First-principles data

cubic PtSiTa (space group F-43m, #216) was studied in mBEEF, where its average DOS within approximately ±0.4 eV of the Fermi level equals 1.010 states/eV per atom. A substitutional Ge impurity at the Al site (Ge_Al) (4-fold site) in tetragonal Ag4Al3Sr2Zn (space group P-4m2, #115) (1 in 12) was studied in DFT (PBEsol), where its average DOS within approximately ±0.4 eV of the Fermi level equals 0.514 states/eV per atom. Within hybrid DFT (HSE06), a neutral Co-on-Y antisite (Co_Y) in cubic Co4MnY (space group F-43m, #216) (24-atom cell) is found to have an average DOS within approximately ±0.4 eV of the Fermi level of 0.328 states/eV per atom, a degree of spin polarisation around EF of -35.01 % and a maximum local spin moment of 4.079 μ_B. Within DFT (r2SCAN), a neutral La vacancy defect (Vac_La) in rhombohedral Al4Ge2LaNi (space group R-3m, #166) (32-atom cell) is found to have an average DOS within approximately ±0.4 eV of the Fermi level of 0.326 states/eV per atom. tetragonal CoIrNi2 (space group P4/mmm, #123) was studied in vdW-DF2, where its average DOS within approximately ±0.4 eV of the Fermi level equals 1.367 states/eV per atom, its degree of spin polarisation around EF equals -34.16 % and its maximum local spin moment equals 1.724 μ_B. Within DFT (r2SCAN), a neutral N interstitial in Ti2In2N (space group R-3m) (35-atom cell) is found to have an average DOS within approximately ±0.4 eV of the Fermi level of 0.457 states/eV per atom. Within hybrid DFT (HSE06), a substitutional Ga impurity at the Ge site (Ga_Ge) in hexagonal AsGe3LaRh6 (space group P-6m2, #187) (1 in 9) is found to have an average DOS within approximately ±0.4 eV of the Fermi level of 0.264 states/eV per atom. Within DFT (r2SCAN), tetragonal FeMn11Ni2Pd2Pt4 (space group I4mm, #107) (remark: doubtful: it relaxed to a cell whose proportions differ from the given one's by over 8%) is found to have an average DOS within approximately ±0.4 eV of the Fermi level of 0.414 states/eV per atom, a degree of spin polarisation around EF of -29.55 % and a maximum local spin moment of 4.183 μ_B. Within DFT (r2SCAN), a neutral Rh-on-Sc antisite (Rh_Sc) in hexagonal Ga3Pd2RhSc3 (space group P-62m, #189) (27-atom cell) is found to have an average DOS within approximately ±0.4 eV of the Fermi level of 0.537 states/eV per atom. A neutral Pt vacancy defect (Vac_Pt) in tetragonal Ca3Pt4Y (space group I4/mmm, #139) (32-atom cell) was studied in vdW-DF3-opt1 (remark: doubtful), where its average DOS within approximately ±0.4 eV of the Fermi level equals 0.344 states/eV per atom. Zn substituting for In in PdAu2In (space group I-4m2) (1 in 8) was studied in DFT (PBEsol), where its average DOS within approximately ±0.4 eV of the Fermi level equals 0.339 states/eV per atom. Within DFT (r2SCAN), substitutional Sc on the Eu site in rhombohedral B1 Eu1 Rh3 (space group R-3m) (1-in-7 replacement) (remark: doubtful: the cells may be in different spin or electronic states, so their differences needn't come from the stated change) is found to have an average DOS within approximately ±0.4 eV of the Fermi level of 0.981 states/eV per atom, a degree of spin polarisation around EF of 49.18 %, a total magnetic moment per cell of 32.84 μ_B and a maximum local spin moment of 6.510 μ_B.